{"formula": "ScSbS3", "sg": "#11", "xc": "HSE06+D3", "S–neighbour distance averaged over the 3 closest atoms [Å]": 2.578}